Simulation summary

r²SCAN+rVV10//rev-vdW-DF2 gives SiH2CH3 adsorbed on Si-terminated tetragonal MoSi2(112) precovered with 3.6 (Cp) per nm² (supercell area of 1.65 nm²) (remark: the same calculation in rev-vdW-DF2 missed its lab check on clean surfaces; the layer rearranges into a higher form than its reference, and a lower one may exist; the search may have missed a lower arrangement of the layer; the clean surface's cell may differ in width) a change in adsorption energy from the clean surface (positive if weaker) of 0.66 eV.
optB88-vdW//rev-vdW-DF2 gives Si$_3$H$_8$ at Ni-terminated Ni$_2$Si(100) (δ phase, b < a < c axis convention) precovered by 13.4 Si per nm² (supercell area of 1.05 nm²) (remark: the same calculation in rev-vdW-DF2 missed its lab check on clean surfaces; an adsorbate has partly split; it may split as it lands; it binds differently on the clean surface) a change in adsorption energy from the clean surface (positive if weaker) of 2.50 eV.
RPBE//rev-vdW-DF2 gives Ru(CO)$_4$ adsorbed on Ru(0001) with an O precoverage of 5.9 nm⁻² (supercell area of 1.02 nm²) (remark: the same calculation in rev-vdW-DF2 missed its lab check on clean surfaces; a ligand is bound by another atom than usual; an adsorbed state may be short-lived; it may split as it lands) a change in adsorption energy from the clean surface (positive if weaker) of 0.86 eV.
optB88-vdW//rev-vdW-DF2 gives Al(CH3CH(CH2)CH3)3 adsorbed on Al-terminated RuAl(100) precovered with 13.6 O per nm² (supercell area of 1.61 nm²) (remark: the same calculation in rev-vdW-DF2 missed its lab check on clean surfaces; the surface itself rearranges; the layer rearranges into a lower form than its reference; an adsorbed state may be short-lived; the search may have missed a lower arrangement of the layer; may include a further rebuilding of the surface; the clean surface was searched harder than the layer; it binds differently on the clean surface) a change in adsorption energy from the clean surface (positive if weaker) of -0.09 eV.
r²SCAN+rVV10//rev-vdW-DF2 predicts that SiHCl$_3$ on the Si-terminated RhSi(011) surface (MnP type, axes b < a < c) with a precoverage of 12.6 Si per nm² (supercell area of 1.58 nm²) (remark: the same calculation in rev-vdW-DF2 missed its lab check on clean surfaces; the search may have missed a lower arrangement of the layer; it binds differently on the clean surface) has a change in adsorption energy from the clean surface (positive if weaker) of 0.11 eV.
RPBE//rev-vdW-DF2 gives Co(Me-amd)2 adsorbed on Si-terminated CoSi2(111) precovered with 6.1 Co per nm² (1.49 nm² cell, Me-amd: N,N'-dimethylacetamidinate) (remark: the same calculation in rev-vdW-DF2 missed its lab check on clean surfaces; it binds differently on the clean surface) a change in adsorption energy from the clean surface (positive if weaker) of 0.57 eV.
r²SCAN+rVV10//rev-vdW-DF2 predicts that Al(CH$_3$)$_3$ adsorbed on the Al-terminated Al$_3$Ta(110) surface pre-covered by 8.6 Cl nm⁻² (supercell area of 1.4 nm²) (remark: the same calculation in rev-vdW-DF2 missed its lab check on clean surfaces; the surface itself rearranges; the layer rearranges into a lower form than its reference; an adsorbed state may be short-lived; the layer has a lower arrangement that the search missed; may include a further rebuilding of the surface; it binds differently on the clean surface) has a change in adsorption energy from the clean surface (positive if weaker) of 0.82 eV.
rev-vdW-DF2 gives atomic I adsorbed on Co/Si-terminated CoSi(100) precovered with 0.6 iPr-dad per nm² (1.56 nm² cell, iPr-dad: 1,4-diisopropyl-1,4-diazabutadiene) (remark: this method missed its lab check on clean surfaces; the clean surface's cell may differ in width) a change in adsorption energy from the clean surface (positive if weaker) of -0.19 eV.
optB88-vdW//rev-vdW-DF2 gives WOF$_4$_ad on the Si termination of tetragonal WSi$_2$(112) already bearing H adatoms at an areal density of 7.2 nm⁻² (supercell area of 1.24 nm²) (remark: the same calculation in rev-vdW-DF2 missed its lab check on clean surfaces; it binds differently on the clean surface) a change in adsorption energy from the clean surface (positive if weaker) of 0.08 eV.
optB88-vdW//rev-vdW-DF2 gives AlI3 adsorbed on Al/Ir-terminated IrAl(110) precovered with 4.9 I per nm² (1.02 nm² cell) (remark: the same calculation in rev-vdW-DF2 missed its lab check on clean surfaces; it may split as it lands) a change in adsorption energy from the clean surface (positive if weaker) of 2.18 eV.
optB88-vdW//rev-vdW-DF2 predicts that SiCl$_4$ adsorbed on the Si-terminated Mo$_3$Si(110) surface pre-covered by 17.7 Mo nm⁻² (supercell area of 1.35 nm²) (remark: the same calculation in rev-vdW-DF2 missed its lab check on clean surfaces; an adsorbed state may be short-lived; it may split as it lands; it binds differently on the clean surface) has a change in adsorption energy from the clean surface (positive if weaker) of -0.31 eV.
rev-vdW-DF2 predicts that SiH$_3$Cl adsorbed on the Si-terminated NbSi$_2$(10$\bar{1}$2) surface pre-covered by 9.1 Cl nm⁻² (supercell area of 1.53 nm²) (remark: this method missed its lab check on clean surfaces; the surface itself rearranges; the layer rearranges into a lower form than its reference; an adsorbed state may be short-lived; the layer has a lower arrangement that the search missed; the search may have missed a lower arrangement of the layer; may include a further rebuilding of the surface; it binds differently on the clean surface) has a change in adsorption energy from the clean surface (positive if weaker) of 0.71 eV.